| formula | system | functional | remark | result |
|---|---|---|---|---|
| isolated slab with 6 metal-atom layers built from bulk antipolar Pbca ZrO2 in the (100) orientation | indexed on a 10.1 × 5.3 × 5.1 Å cell, in-plane lattice relaxed, with areas as cut, bare | one-shot HSE06 on r2SCAN+rVV10 orbitals and geometries | not checked against measurements | surface energy per unit area (mean of both faces) 1.73 J m-2; relative energy with the bulk monoclinic (P21/c) phase set to zero 537.0 meV per cation; polymorph energy of the bulk from which the slab was cut, measured from the monoclinic (P21/c) bulk 54.5 meV per cation |
| a free-standing (011) film of 12 cation layers cut from polar orthorhombic (Pca21) HfO2 | polar axis c, with 3 H2O taken up on each face and 1 × (H⁺ taken off on the positive face and H⁺ added on the negative face) per 37 Å² cell | one-shot HSE06 on r2SCAN+rVV10 orbitals and geometries | not checked against measurements | surface energy per unit area (mean of both faces, relative to the crystal and free H2O at 0 K) -0.07 J m-2; E_form from bulk monoclinic P21/c and free molecular H2O at 0 K 57.6 meV per cation; polymorph energy of the bulk from which the slab was cut, measured from the monoclinic (P21/c) bulk 71.9 meV per cation; reaction energy per cell of the bare film taking up H2O (negative when exothermic) -9.409 eV |
| freestanding (111)-oriented monoclinic Hf0.5Zr0.5O2 (P21/c) thin film with a thickness of 5 cation layers | Hf and Zr in alternate planes, in-plane lattice relaxed, with areas as cut, bare | LDA on r2SCAN+rVV10 geometries | not checked against measurements | surface energy per unit area (mean of both faces) 1.47 J m-2; relative energy with the bulk monoclinic (P21/c) phase set to zero 450.8 meV per cation; absolute electrostatic potential energy difference between the vacuum regions on either side of the slab 0.01 eV |